{"formula": "orthorhombic TcNb9Hf2", "sg": "Pmm2", "xc": "a learned potential, on a structure that the potential relaxed and DFT didn't", "equilibrium volume V0 from ML force field relaxation only (no DFT relaxation) [Å^3/atom]": 18.07, "formation energy from a machine-learning potential on its own relaxed structure without DFT relaxation [eV atom⁻¹]": -0.058, "ML-potential decomposition energy (negative if stable, structure relaxed by the potential and not by DFT) [meV atom⁻¹]": 29}
{"formula": "trigonal CuCaOI2", "sg": "P-3m1", "xc": "BSE on r2SCAN", "O K-edge linear dichroism [Mb]": 15.99, "BSE depth of the lowest-energy O K-edge XAS peak below the CBM [eV]": 4.0}
{"formula": "Y3Te4", "sg": "Pm-3m", "case": "spin-orbit: if heavy", "xc": "the Boltzmann equation for a metal (r2SCAN, scaled by Ziman's formula, with PBEsol's spin-orbit correction)", "Ziman resistivity ρe-ph at T = 77 K (r²SCAN plus SOC correction, if any) [uOhm cm]": 6.00}
{"formula": "orthorhombic HgSO4", "sg": "Cmcm", "xc": "r2SCAN with independent particles and G0W0's gap, where absorption reaches 1 per μm", "remark": "by direct transitions alone, 1.39 eV above the indirect gap", "photon energy at which the absorption coefficient reaches 1 μm⁻¹ [eV]": 5.36}
{"formula": "monoclinic Zn2Ag2GeSiTe6", "sg": "P21", "xc": "MPB, on r2SCAN with the gap of HSE06", "minimum pitch between two waveguides at 1550 nm [nm]": 1216}
{"formula": "monoclinic Al2Cr3Ge4", "sg": "C2", "xc": "DFT-r2SCAN", "theoretical band-gap energy [eV]": 0.0}
{"formula": "ReRhSi3", "sg": "Pbcn", "case": "temperature: 300", "xc": "DFT-r2SCAN", "LTC in the direction of easiest heat flow at 300 K from the phonon Boltzmann equation at the r2SCAN level [W/(m·K)]": 7.01, "direction-averaged phonon thermal conductivity of the isotopically pure crystal at 300 K from the Boltzmann transport equation with r2SCAN [W/(m·K)]": 6.22, "relative weight of four-phonon processes in the scattering of heat-conducting phonons at 300 K (r2SCAN Boltzmann transport) [%]": 7.0, "phonon MFP at 50% of cumulative κL at 300 K from the Boltzmann transport equation with r2SCAN [nm]": 49.9, "aa component of the lattice thermal conductivity tensor at 300 K (BTE with r2SCAN force constants) [W/(m·K)]": 6.05, "b-axis lattice thermal conductivity at 300 K from the Boltzmann transport equation with r2SCAN [W/(m·K)]": 5.54}
{"formula": "orthorhombic Hf3S4", "sg": "Pnnm", "xc": "Boltzmann transport in two models of scattering (r2SCAN's bands fitted to HSE06's, with spin-orbit coupling)", "two-signed Seebeck coefficient S (T = 300 K) [μV/K]": 2}